DFT results

[PBEsol on r2SCAN+rVV10 geometries] hexagonal wurtzite Al0.67Sc0.33N(0001) slab between the Ti-terminated (111) surfaces of two TiN electrodes shorted together, 8 cation layers, zigzag-chain ordered alloy, rock-salt TiN lattice-matched to the film, abrupt monodomain, interfacial electrode metal plane at the top interface substituted by Pt, polarization directed toward the top interface (remark: not checked against measurements; the electrode is strained by up to 5.6%; an electrode reconstructed): change in the top-interface n-type Schottky barrier height relative to the unmodified interface = 0.49 eV